| Formula | Case | Theory | Remark | Result |
|---|---|---|---|---|
| bare Rh(111) surface | reaction MoO2Cl2 → MoO2Cl* + Cl* at a full inhibitor layer of butanethiol (bound by BuSH → C4H9S* + ½ H2; 7.0 per nm²), 0.99 nm² surface unit cell, gas-phase pressure of 10 Pa | transition-state theory on optB88-vdW//r2SCAN+rVV10 | not checked against measurements; a product has no bond to the surface, and might desorb; an inhibitor lifts off the surface, over an unknown barrier; an unconfirmed saddle; includes a rearrangement of the surface; its electronic state is in doubt; r2SCAN+rVV10's magnetism here may be an artefact; the inhibitors move aside, over an unknown barrier; with estimated vibrations | log10 of the backward rate constant (s⁻¹) at 400 °C 5.0 |
| clean TiN(100) | reaction LaCp3 → C15H14La* + H* (by C-H scission, on the surface's metal atoms; LaCp3 = tris(cyclopentadienyl)lanthanum) at a full inhibitor layer of aniline (bound by aniline → C6H6N* + ½ H2; 4.5 per nm²), less one molecule per cell,, 1.78 nm² surface unit cell, gas-phase pressure of 10 Pa | transition-state theory on optB88-vdW//r2SCAN+rVV10 | not checked against measurements; other bonds change too; with estimated vibrations | log10 of the backward rate constant (s⁻¹) at 250 °C 12.7 |